First-principles data

formula; symmetry; case; functional; remark; result
zinc-blende GeSi; F-43m; Pt on Ge's site, ordered model, neutral; DFT (r2SCAN); rough, as its electronic state depends on the k-points; distance of the platinum atom from its nominal lattice position 0.15 Å
N-doped 3C-SiC (F-43m, 7.6×10²⁰ cm⁻³, 1.56% of Si sites substituted); -; periodic doping, neutral charge state, lattice vectors held at pristine r2SCAN values, 3m symmetry at the dopant, SOC off; DFT (r2SCAN); not checked against measurements; "doping-induced valence-band-edge shift ΔEv for the lowest split component (minority spin) -0.195 eV; VBM spectral weight in the lowest of its split levels (minority spin) 18 %; doping-induced energy shift of the second-lowest VBM sublevel, minority spin -0.004 eV; host VBM character of the second-lowest VBM-derived minority-spin level 65 %; shift on doping of the third-lowest level into which the valence band edge splits (minority spin) 0.535 eV; spectral weight of the third-lowest level into which the valence band edge splits (minority spin) 14 %"
monoclinic hafnium dioxide; -; vacancy–vacancy complex (V_O–V_O), charge -3, spin 1/2, on the O site with 4 Hf at a mean 2.20 Å and the O site with 4 Hf at a mean 2.20 Å, about Ci symmetry, nucleus: O with 3 Hf at 1.99 to 2.38 Å, 4.67 Å from the atom with the most spin, mean of 2 alike; r2SCAN on HSE06 geometries; in a test radical the isotropic part was over 25% off the all-electron value; "Fermi contact hyperfine coupling a_iso of ¹⁷O -4.72 MHz; axial component of the ¹⁷O hyperfine tensor, (A∥ − A_iso)/2 -0.48 MHz"
a-Si3N4 with 4.3 NH2/nm² and 4.3 NH/nm²; -; "reaction N-H* + MoO2Br2 → N-MoO2Br* + HBr at a full inhibitor layer of acetic acid (bound by AcOH + NH2* → C2H3O2* + NH3; 4.3 per nm²), less one molecule per cell,, supercell area 1.16 nm², p_gas = 10 Pa"; transition-state theory on rev-vdW-DF2//r2SCAN+rVV10; "not checked against measurements; its edge-sharing tetrahedra may be unusually reactive; one patch of a glass that a learned potential made; the slab has a lower form; with estimated vibrations"; "log10 of the net rate per site in s⁻¹ at 250 °C, for this reaction in the absence of competing ones -2.1; log10 of the net rate per site in s⁻¹ at 400 °C, for this reaction in the absence of competing ones -1.9; log10 of the net rate per site in s⁻¹ at 550 °C, for this reaction in the absence of competing ones -1.6"
gas-phase reaction BCl2I → BCl2 + I; -; -; r2SCAN-D4//PBE0-D3(BJ); not checked against measurements; DH_298 (bond dissociation enthalpy) 315.0 kJ/mol
Si(100)-(2×1), with one Cl on each dimer atom; -; "Ga atom (in C2H6Ga; bonded to 2 C, and to Cl of the surface) of reacted GaMe3 (split into C2H6ClGa (with Cl from the slab, with no bond to the surface) and CH3 (on Si)), coverage 0.85 per nm²"; r2SCAN+rVV10; other products may be lower; "Ga-C bond distance 1.94 Å; interatomic distance of the Ga-Cl bond (adsorbate to substrate) 2.18 Å; height h above the top non-H atom of the adsorbate-free slab 2.8 Å"
amorphous MoO3 with 4.1 OH per nm² (a model of molybdenum's native oxide); -; "reaction [C6H5N]H* + MoO2Cl2 → [C6H5N]MoO2Cl* + HCl at a full inhibitor layer of aniline (bound by aniline + OH* → C6H6N* + H2O; 2.7 per nm²), less one molecule per cell,, 1.46 nm² cell"; HSE06-D3(BJ)//r2SCAN+rVV10; "not checked against measurements; one patch of a glass that a learned potential made"; "ΔE_rxn (separated reactants → adsorbed products) 0.04 eV; reaction energy from the separated reactants to the separated products 0.42 eV"
elementary step CH3NCCH* → CH2NCCH* + H* at the Al/Co-terminated (110) surface of CoAl; -; -; RPBE//rev-vdW-DF2; not checked against measurements; reaction energy with each species adsorbed separately -0.06 eV
dissociation of an isolated CI3 molecule into CI2 and I⁻ upon capture of a free electron; -; -; PBE0-D3(BJ)//ωB97X-D3(BJ); not checked against measurements; 0 K thermochemical limit for the reaction -0.88 eV
a-Al2O3; -; reaction Al-O + HCl → Al-Cl + H-O of one molecule with one Al-O bond, at one 1.76 Å bond picked for a low product, with the attacked Al bonded to 4 O, and the leaving O to 3 Al at angles of 97° and 128° to the bond, in the product; r2SCAN+rVV10; "a learned potential made the glass; other bonds change too; the molecule splits at another bond first; the attacked bond doesn't fully break"; "Al–O distance for the scissile bond (attacked to departing atom) 2.23 Å; Al–Cl distance (attacked atom to the molecule's Cl) 2.48 Å; Cl(molecule)–H(transferred) distance 4.15 Å; distance between the leaving-group oxygen and the transferring hydrogen 0.98 Å"
CHC adsorbed on Ru(10-11); -; surface cell area 0.93 nm²; optB88-vdW//rev-vdW-DF2; -; "adsorbate formation energy averaged over the layer, 7.6 nm⁻², with chemical potentials set by CH4(g) and H2(g) 2.06 eV; adsorbate formation energy averaged over the layer, 8.6 nm⁻², with chemical potentials set by CH4(g) and H2(g) 2.42 eV; adsorbate formation energy averaged over the layer, 9.7 nm⁻², with chemical potentials set by CH4(g) and H2(g) 2.67 eV"
clean TiN(100); -; "reaction triazole → C2H2N3* + H* (by N-H scission, with the H going to the surface's N; triazole = 1,2,4-triazole), 1.16 nm² supercell"; RPBE//r2SCAN+rVV10; r2SCAN+rVV10 missed its lab check on barriers; ΔE‡ relative to the separated reactants -0.01 eV